Simulation summary

SiO₂(101) (α-cristobalite, single SiOH: 4.9 nm⁻²), surface O atom (bonded to Si, and to Hf of the adsorbate; 0.4 Å below the adsorbate-free surface's top heavy atom) beside the adsorbed product of the step O-Hf(C5H5)(NMe2)2* + O3 → O-Hf(NMe2)2(C5H5O3)* (earlier: HfCp(NMe2)3 binds at O-H and loses NMe2 as HNMe2), areal coverage of 0.61 per square nanometer | HSE06 ΔSCF on r2SCAN+rVV10 geometries (remark: its lab check passed, but had no case like this; the product may have lower forms) | O 1s core-electron binding energy (CEBE) from the adsorbate-free substrate's vacuum level on a scale anchored to one measured line 536.71 eV | O 1s binding energy shift relative to the substrate peak -1.24 eV
clean W(110), surface W atom (bonded to H and 10 W, and to C and Al of the adsorbate; 0.1 Å above the adsorbate-free surface's top heavy atom) beside reacted AlMe3 (split into CH3Al (on W) and 2 × CH3 (on W)), areal coverage of 0.88 per square nanometer | PBEsol ΔSCF on r2SCAN+rVV10 geometries (remark: its lab check passed, but had no case like this; other products may be lower) | tungsten 4f7/2 electron binding energy below the Fermi level after calibration against a single experimental peak 31.34 eV | W 4f7/2 binding energy shift relative to the substrate peak -0.05 eV
the reaction Mo((CH3)3CN)2(N(CH3)2)2* → Mo((CH3)3CN)2(N(CH3)2)* + N(CH3)2* on Mo(110) | harmonic transition-state theory on rev-vdW-DF2 (remark: this method missed its lab check on barriers) | log10 k_f(200 °C) in s⁻¹ 5.7 | log10 k_f(300 °C) in s⁻¹ 7.1 | log10 k_f(400 °C) in s⁻¹ 8.0 | base-10 logarithm of the per-site reverse rate constant in s⁻¹ at 300 °C and unit coverages -3.4 | base-10 logarithm of the reactive sticking coefficient at 300 °C 0.0
monoclinic ZrO2 (P21/c), Si on O's site, on the 4e site with 3 Zr + 1 O neighbours at a mean 2.21 Å | HSE06 | nearest-neighbour Si–O distance, charge state 0 1.75 Å | silicon displacement from the lattice site in the 0 charge state 1.29 Å | nearest-neighbour Si–Zr distance, charge state -2 2.46 Å | silicon displacement from the lattice site in the -2 charge state 1.16 Å | nearest-neighbour Si–Zr distance, charge state -3 2.44 Å | silicon displacement from the lattice site in the -3 charge state 1.31 Å
scandium trialuminide (Pm3̄m, #221), Li in solid solution, rich limits from the elemental reference phases or the onset of spontaneous vacancy formation, neglecting secondary compound phases | optB86b-vdW on r2SCAN geometries (remark: the same calculation in r2SCAN missed its lab check) | equilibrium activation energy Q for diffusion via Al vacancies in the Al-rich limit, measured from its lowest-energy site 3.11 eV | equilibrium activation energy for diffusion by the Al vacancy mechanism, relative to its most stable site (Sc-rich limit) 1.90 eV
Al at the coincidence interface of Cu(111) with Ti(0001), most stable site, one solute atom per 0.66 nm², matched at 4:3 surface cells, rotated by 30°, Ti strained by -0.6% and -0.6% | r2SCAN (remark: an idealized interface, with no sites tried inside the Ti) | minimum Al-Cu distance from the solute 2.43 Å | minimum Al-Ti distance from the solute 2.82 Å | Hirshfeld-projected local moment on the Al impurity atom 0.00 μB | V_Vor(Al solute) 12.5 Å^3
clean (111) surface of bixbyite In₂O₃, reaction In* + 3 Htfac(g) → In vacancy holding 3 H + In(tfac)3(g) (tfac = trifluoroacetylacetonate) at a top In atom (originally bonded to 5 O), surface unit cell of 1.78 nm² | ωB97M-V//r2SCAN+rVV10 (remark: r2SCAN+rVV10 missed its lab check on which materials etch) | overall energy of reaction per atom etched -1.35 eV
the reaction Al(CH3)2Cl* + CoCl2* → Al(CH3)2Cl2* + CoCl* on Al/Co-terminated CoAl(110) | optB88-vdW//rev-vdW-DF2 (remark: the same calculation in rev-vdW-DF2 missed its lab check; close to its periodic image, so may depend on the cell's size; only an estimate, as no saddle converged) | transition-state energy relative to the separately adsorbed reactants 0.21 eV
the gas-phase dissociation Nb(SH)4⁻ → Nb(SH)3⁻ (rearranged) + SH | ωB97M-V//ωB97X-D3(BJ) (remark: not checked against measurements; a ground state's spin is unsure) | dissociation energy D_0 2.25 eV
otherwise hydrogen-covered germanium (110) face, band of the bend of GeH bonded to two Ge (the lower in wavenumber of 2 such; one mode per cell) at the reacting site after the step GeH3* → GeH* + H2(g) (at two bonded surface atoms (Ge-GeH3 and Ge-H)), 1.4 nm² supercell | PBEsol (remark: the product may have lower forms) | harmonic frequency 424 cm-1
bis(bis(trimethylsilyl)amido)germanium adsorbed on bare Cu(111), coverage 0.67 per nm², intact | r2SCAN+rVV10 | total Bader charge summed over the adsorbate atoms, net of nuclear charge -0.08 e | adsorption-induced work function change -0.82 eV
elemental silicon-I, (C_Si–Cᵢ) defect complex, charge 0, spin 1, about D2d symmetry, nucleus: C with 1 C at 1.42 Å and 2 Si at 1.90 Å, part of the defect and with the most spin, mean of 2 alike | r2SCAN on HSE06 geometries (remark: in a test radical the isotropic part was over 25% off the all-electron value) | ¹³C isotropic hyperfine parameter a_iso 51.2 MHz | anisotropic ¹³C HFC A_aniso (A∥ = A_iso + 2A_aniso) 27.5 MHz
amorphous InGaZnO4 of low density (4.75 g/cm³), O atom (neighbours Ga at 1.83 Å (which has 3 O), Ga at 1.91 Å (4 O), In at 2.17 Å (5 O); 3.24 Å from the defect) at an O vacancy (charge +1; the missing O was bonded to 1 In and 1 Ga; nearest metals Ga at 1.9 Å, In at 1.9 Å, In at 3.2 Å, Zn at 3.5 Å and Zn at 3.9 Å) | r2SCAN (remark: a learned potential made the glass; this form is never the stable one in HSE06) | s-like net spin within the atom's PAW radius 0.005 electrons | n_p↑ − n_p↓ within the atomic PAW sphere 0.056 electrons
Pd2Si (P-62m), free-standing 1.12 nm thick (10-10) film, 14 atomic layers, both faces Pd-terminated and cut 0.34 Å above the next Si layer | r2SCAN | density of states at the Fermi level 0.242 states/(eV atom)
intermediate in the aqueous oxidation of the Si-Si bond of SiH2(OH)-SiH2CH3 (a cluster model of carbon-doped silicon) by HO2⁻, 3 further explicit waters, etchant at 1 mol/L, multistep oxidation; at this point: adduct | ωB97M-V/SMD//B3LYP-D4 | Wiberg bond order between the central Si and the leaving Si 0.94 | IAO charge on the central Si atom 0.84 e | q_IAO(leaving Si) 0.56 e
aqueous reaction HF + H16O2Si10 (SMILES O[Si]1(O)[SiH]2[SiH2][SiH]3[SiH2][SiH]([SiH2]2)[SiH2][SiH]1[SiH2]3) → H17FO2Si10 (SMILES O[Si](O)(F)[SiH]1[SiH2][SiH]2[SiH2][SiH2][SiH2][SiH]([SiH2]2)[SiH2]1), undissociated species, c = 1 mol/L, pure H2O as implicit solvent only | ωB97M-V/SMD//B3LYP-D4 (remark: checked against only a few measurements; the continuum hydrates HF too weakly) | reaction Gibbs energy Δ_rG at 25 °C -111.2 kJ/mol | ΔE_rxn (electronic) -145.4 kJ/mol
wz-AlN with In on 8.33% of all cation sites, ordered into alternate cation layers along c, Al₄₄In₄N₄₈ periodic cell, no epitaxial constraint, relaxed lattice, free of domain walls | r2SCAN (remark: not checked against measurements) | piezoelectric constant e33 1.38 C/m² | piezoelectric constant e31 -0.57 C/m² | piezoelectric constant e15 -0.32 C/m² | piezoelectric modulus e31,f of a laterally clamped film -0.96 C/m²
unsupported (110) nanosheet comprising 8 cationic layers of orthorhombic Pca21-HfO₂, polar axis ∥ c, 1 O_ads (peroxide)/36 Å² on each face | r2SCAN+rVV10 (remark: not checked against measurements) | interlayer spacing between cation layers 1 and 2 (numbered from the surface with the higher vacuum level) 1.560 Å | interlayer spacing between cation layers 2 and 3 (numbered from the surface with the higher vacuum level) 2.044 Å | interlayer spacing between cation layers 3 and 4 (numbered from the surface with the higher vacuum level) 1.597 Å | interlayer spacing between cation layers 4 and 5 (numbered from the surface with the higher vacuum level) 2.043 Å | interlayer spacing between cation layers 5 and 6 (numbered from the surface with the higher vacuum level) 1.550 Å | interlayer spacing between cation layers 6 and 7 (numbered from the surface with the higher vacuum level) 2.144 Å
a-InGaZnO (In:Ga:Zn = 4:2:3), O atom (bonded to 1 In, 1 Ga and 1 Zn; 3.68 Å from the defect) at interstitial H (charge -1; as a hydroxyl; nearest metals In at 2.3 Å, Zn at 2.5 Å, In at 2.6 Å, Zn at 2.8 Å and In at 2.9 Å) | r2SCAN (remark: not checked against measurements; a learned potential made the glass; metals trap two of the electrons, and in HSE06 such forms are almost never as stable as charge +1; includes a lasting rearrangement of the glass; without the cell's charged background, about 0.2 eV higher per unit of positive charge; with the core hole its sign may differ) | O 1s BE shift (initial state only) vs. mean O BE of the defect-free film 0.10 eV | O 1s binding energy shift without final-state effects, relative to the same atom in the absence of the defect -0.16 eV
bare Ru(0001), reaction C5H5* → C5H4* + H* (ligand's decomposition on a metal; following CpH → C5H5* + H), 1.01 nm² cell | transition-state theory on rev-vdW-DF2//r2SCAN+rVV10 | log10(k/s⁻¹) at 100 °C 2.8 | log10(k/s⁻¹) at 200 °C 4.9 | log10(k/s⁻¹) at 300 °C 6.4 | log10(k/s⁻¹) at 400 °C 7.4
Pca2₁ Hf₀.₅Zr₀.₅O₂, in-plane lattice fixed to the polar phase's (111) plane at -3% biaxial strain, most stable orientation of this phase, one Hf₁₆Zr₁₆O₆₄ special quasirandom structure | r2SCAN+rVV10 | cell volume normalised by the number of cation sites 32.34 Å^3 | mean in-plane stress (tensile positive) -13.7 GPa
TaH₃ adsorbed on the (101̄2) facet of TaSi₂ with Si as the terminating layer | optB88-vdW//rev-vdW-DF2 (remark: the same calculation in rev-vdW-DF2 missed its lab check; the surface itself rearranges) | formation energy relative to Ta(s) and H₂(g) -0.52 eV
carborundum (P6₃mc, #186), helium interstitial (He_i) at a (0001) double Shockley SF (DSSF) with (6,2) stacking, 4H structure, Zhdanov symbol written toward the silicon face, 0 charge state, energy zero at its most favorable bulk site | r2SCAN (VASP) (remark: not checked against measurements) | defect site energy at a distance of 0.3 Å from the central plane of the fault in the anion-face direction (coordination: 4 Si) 0.569 eV | relative energy of the site coordinated by 4 C, 0.3 Å from the fault centre towards the cation-terminated face 1.095 eV | relative energy of the site coordinated by 4 Si, 4.7 Å from the fault centre towards the cation-terminated face 0.576 eV | relative energy of the site coordinated by 4 Si, 14.8 Å from the fault centre towards the cation-terminated face 0.595 eV
gas-phase dissociative electron attachment e⁻ + InMe2(dmp) → InMe(dmp)⁻ + CH3, dmp: 3-dimethylaminopropyl | PBE0-D3(BJ)//ωB97X-D3(BJ) (remark: not checked against measurements) | minimum energy thermochemically required for the reaction at 0 K 1.92 eV
AlEt3 adsorbed on bare NiSi(010), in the setting Pnma, whose b is the shortest axis, coverage 0.89 per nm², reacted: split into AlC4H10 (on Ni) and C2H5 (on Si), 1 Al-C bond opened | rev-vdW-DF2 (remark: not checked against measurements; the thin slab distorts; counts from the monomer, though the vapour can be largely dimers; the surface is metastable, as it has a lower form; other products may be lower) | E_ads for reactive adsorption from the gas phase (negative if exothermic) -2.59 eV
aqueous Ge-Si scission with NH₃ as the etching species (Ge(SiH₃)(OH)₂-SiH₃ cluster for SiGe), 3 additional explicit water molecules, 1 M etchant, direct pathway without adduct formation | LC-ωPBE-D3(BJ)/SMD//B3LYP-D4 (remark: this method missed its lab check; ωB97M-V's barriers for Ge and SiGe are far above those from measured etch rates) | largest free energy barrier at 25 °C measured from the reactants or any preceding minimum 151.6 kJ/mol | log10 of the per-bond transition state theory rate in s⁻¹ at 25 °C in 1 M etchant -13.8
single Sn atom on free-standing monolayer 1H-MoSe₂ with a V_MoSe3 vacancy complex (one Mo and three neighbouring Se, cut from the upper face) | RPBE on r2SCAN+rVV10 geometries (remark: the same calculation in r2SCAN+rVV10 missed its lab check; the top is a crossing of two electronic states) | relative energy of the permeation transition state (reference: isolated atom) -1.99 eV | energy difference between the penetration transition state and an adatom on the pristine sheet, positive if the transition state is higher -1.41 eV
amorphous MoO3 with 4.1 OH per nm² (a model of molybdenum's native oxide), reaction Hf(OiPr)4 → Hf(OiPr)3* + OiPr* (Hf(OiPr)4 = tetraisopropoxohafnium), 1.46 nm² cell | rev-vdW-DF2//r2SCAN+rVV10 (remark: r2SCAN+rVV10 missed its lab check on barriers; from a constrained structure, not a true saddle; one patch of a glass that a learned potential made) | ΔE‡ relative to the separated reactants -1.39 eV
ZrO₂ with the monoclinic P21/c structure, Fe acceptors on 18.8% of the cation sublattice, O-site vacancies (4.69%) providing charge compensation, cell and ions relaxed to zero stress, single Zr₂₆Fe₆O₆₁ SQS cell | r2SCAN+rVV10 (remark: an electronic state is unsure) | mean static relative permittivity at constant strain 19.9 | lowest principal static κ at fixed strain 17.3 | intermediate principal static dielectric constant (strain-clamped) 21.0 | highest principal static relative permittivity at constant strain 21.5
titanium disilicide (Fddd, #70), Rh_Ti center | r2SCAN (remark: not checked against measurements) | solution energy of Rh relative to bulk Rh and bulk Ti 0.64 eV
ruthenium monoaluminide (Pm3̄m, #221), substitutional W on the Al site at the [001](110) unstable stacking fault | RPBE on r2SCAN geometries (remark: not checked against measurements; the reference site may not be converged; the straight path's top, though a path that relaxes sideways is lower) | ΔE_seg (site adjacent to the fault plane, nearest position, negative = segregation favored) 0.839 eV | E_seg at the most stable site near the fault, negative for binding 0.019 eV
gaseous Zr(OtBu)2, name: bis(tert-butoxo)zirconium | ωB97M-V//ωB97X-D3(BJ) (remark: spin-contaminated) | cation relaxation energy (E_relaxed − E_neutral geometry) -0.21 eV | energy of the optimised anion relative to the vertically formed anion -0.39 eV